BaSeBr [Immm] was studied in MS1, where its formation energy equals -2.01 eV/atom. Within DFT-HSE06, BaPbUCoO₆ [P4/nmm] (remark: doubtful: it includes the strain energy of another functional's geometry) is found to have a formation energy of -2.41 eV/atom. Within DFT-r2SCAN, Y₄SeTe₂ [R3̄m] is found to have a formation energy of -1.44 eV/atom. Within r2SCAN+D3(BJ), SbSeBr [P6₃mc] is found to have a formation energy of -0.55 eV/atom. Pt3Co2 [Cmmm] was studied in BEEF-vdW, where its formation energy equals -0.05 eV/atom. NaSrSbCl₆ [P312] was studied in DFT (LDA) (remark: doubtful: it includes the strain energy of another functional's geometry), where its formation energy equals -1.76 eV/atom. Mn₂Li₃Au₃ [Pmmm] was studied in DFT-PBEsol (remark: not the ground state), where its formation energy equals -0.13 eV/atom. Within r2SCAN+SOC, Ag₂Se₃ [Immm] is found to have a formation energy of 0.09 eV/atom.